K2PtC2 (space group P-3m1), (11-20) surface, 10.2 Å film
functional: DFT (r2SCAN)
γ_surf: 0.40 J/m^2

B2 CoTi (space group Pm-3m), (110) surface, 10.5 Å film
functional: DFT (PBE)
γ_surf: 1.85 J/m^2

Ga4AlP2As3 (space group I-4m2), (100) surface, 5.9 Å film
functional: PET-OMat-S (machine-learned potential)
γ_surf: 0.69 J/m^2

As2B3Sb(010) surface (space group Imm2, orthorhombic), 20.9 Å film
functional: SCAN
remark: doubtful: it includes the strain energy of another functional's geometry
γ_surf: 1.66 J/m^2

AgLi(10-10) surface (space group R-3m, rhombohedral), 4.2 Å film
functional: DFT (PBEsol)
remark: doubtful: it includes the strain energy of another functional's geometry
γ_surf: 0.89 J/m^2

iron (Fe) (space group Fm-3m, cubic), (111)-oriented surface, 11.8 Å film
functional: PET-MAD-S 1.6 (machine-learned potential)
γ_surf: 2.87 J/m^2
measured: Fe (δ, Im-3m): mean surface energy 2.22 J/m² (high temperature, printed temperature unit doubtful)

face-centered cubic cobalt(110) surface, 7.5 Å film
functional: MEAM (force field)
γ_surf: 2.25 J/m^2
measured: Co (Fm-3m): mean surface energy 1.95 J/m² (solid at melting point)

silicon carbide (SiC) (space group P63/mmc, hexagonal), (10-10)-oriented surface, 12.4 Å film
functional: WC
remark: doubtful: it includes the strain energy of another functional's geometry
γ_surf: 3.25 J/m^2
measured: SiC (hexagonal, P63mc): mean surface energy 3 J/m²

Ag3BiIn2O6(010) surface (space group C2/m, monoclinic), 5.1 Å film
functional: PET-OMAD-S (machine-learned potential)
γ_surf: 0.89 J/m^2

ScCuS2 (space group P3m1), (11-20) surface, 7.5 Å film
functional: SevenNet-0+D3(BJ) (machine-learned potential)
γ_surf: 0.99 J/m^2

PtNiSi2 (space group P4mm), (110) surface, 4.6 Å film
functional: MACE-MPA-0 (machine-learned potential)
γ_surf: 0.79 J/m^2

hexagonal zinc telluride(10-10) surface (space group P63mc, hexagonal), 11.3 Å film
functional: DFT (PBE)
γ_surf: 0.21 J/m^2
measured: ZnTe (F-43m): surface energy 0.56 J/m² ((110) face, fracture energy, fracture experiments)

CoNi2Si6(001) surface (space group Immm, orthorhombic), 22.6 Å film
functional: AM05
remark: doubtful: it includes the strain energy of another functional's geometry
γ_surf: 1.55 J/m^2

LiNbS3(11-20) surface (space group R3c, rhombohedral), 9.5 Å film
functional: PET-MAD-S 1.6 (machine-learned potential)
γ_surf: 0.32 J/m^2

tetrapalladium sulfide (Pd4S) (space group P-421c, tetragonal), (001)-oriented surface, 5.5 Å film
functional: DFT (PBEsol)
γ_surf: 1.29 J/m^2

lanthanum trihydride (LaH3) (space group Fm-3m, cubic), (110)-oriented surface, 9.8 Å film
functional: DFT (PBE)
γ_surf: 0.76 J/m^2

ordered Sb2Se1.5Te1.5(010) surface (space group C2/m, monoclinic), 8.3 Å film
functional: DFT (PBE)
remark: doubtful: it includes the strain energy of another functional's geometry
γ_surf: 0.26 J/m^2

Cd2MgSeTe2(11-20) surface (space group P3m1, trigonal), 6.8 Å film
functional: PET-MAD-S 1.6 (machine-learned potential)
γ_surf: 0.35 J/m^2

ordered Hf0.6Ti0.4N(100) surface (space group C2/m, monoclinic), 13.6 Å film
functional: DFT (PBE)
γ_surf: 2.47 J/m^2

Pb3Se2Te(010) surface (space group C2/m, monoclinic), 20.2 Å film
functional: WC
remark: doubtful: it includes the strain energy of another functional's geometry
γ_surf: 0.42 J/m^2

L11 CuNi(11-20) surface (space group R-3m, rhombohedral), 3.7 Å film
functional: DFT (PBEsol)
γ_surf: 2.38 J/m^2

NiCu5 (space group C2/m), (010) surface, 7.5 Å film
functional: PET-OMat-S (machine-learned potential)
γ_surf: 1.75 J/m^2

GaIr2Pb(11-20) surface (space group P-6m2, hexagonal), 7.9 Å film
functional: optB88-vdW
remark: doubtful: it includes the strain energy of another functional's geometry
γ_surf: 1.52 J/m^2

In6SbAs2P3 (space group P31m), (10-10) surface, 19.5 Å film
functional: DFT (r2SCAN)
γ_surf: 0.52 J/m^2

CuHf2Pt(110) surface (space group P4/mmm, tetragonal), 9.4 Å film
functional: MACE-MPA-0 (machine-learned potential)
γ_surf: 1.41 J/m^2

wulfenite (lead molybdate) (space group I41/a, tetragonal), (001)-oriented surface, 9.0 Å film
functional: DFT (r2SCAN)
γ_surf: 0.36 J/m^2

CdHgS2 (space group Pmn21), (100) surface, 8.5 Å film
functional: PW91
remark: doubtful: it includes the strain energy of another functional's geometry
γ_surf: 0.23 J/m^2

ordered Ta0.5Nb0.5C(100) surface (space group C2/m, monoclinic), 17.8 Å film
functional: PET-OMat-S (machine-learned potential)
γ_surf: 1.15 J/m^2

BiNbTe4(110) surface (space group Imma, orthorhombic), 11.4 Å film
functional: DFT (PBEsol)
γ_surf: 0.25 J/m^2

La4O9Y2(001) surface (space group C2/m, monoclinic), 8.8 Å film
functional: DFT (r2SCAN)
remark: doubtful: it includes the strain energy of another functional's geometry
γ_surf: 0.69 J/m^2

Ag3Pt(111) surface (space group Pm-3m, cubic), 4.6 Å film
functional: EAM (force field)
γ_surf: 1.23 J/m^2

half-Heusler FeSbTa(110) surface, 10.4 Å film
functional: PET-OMat-S (machine-learned potential)
γ_surf: 1.85 J/m^2